film of Mo(110) on antifluorite-structured Na2O(111); r2SCAN+rVV10 with HSE06 band edges; φBn: 2.43 eV
Nb5B6(010) (Cmmm) on InGaO3(10-10) (P63/mmc); r2SCAN+rVV10 with HSE06 band edges (remark: this method failed a lab check: a barrier's change between two metals on one substrate); φBn: 0.234 eV; φBp: 3.06 eV
SrNbO3(100) (Pnma) on AlAs(110) (F-43m); r2SCAN+rVV10 with HSE06 band edges (remark: this method failed a lab check: a barrier's change between two metals on one substrate); φBn: 0.754 eV; φBp: 1.23 eV
SrPd5(10-10) (P6/mmm) on La2Si2O7(001) (P21/c); r2SCAN+rVV10 with HSE06 band edges (remark: this method failed a lab check: a barrier's change between two metals on one substrate); φBn: 2.43 eV; φBp: 4.52 eV